Computed values

1. reaction Ni(EtCp)* → Ni* + (EtCp)* on Ni/Si-terminated NiSi(111): rev-vdW-DF2 (remark: the saddle has no imaginary mode on a rigid slab; DFT didn't follow the whole path) length of the breaking Ni-C bond in the transition state 3.16 Å, Q_ads^TS (Bader, net) -1.01 e, ZPE correction to Ea,fwd -0.03 eV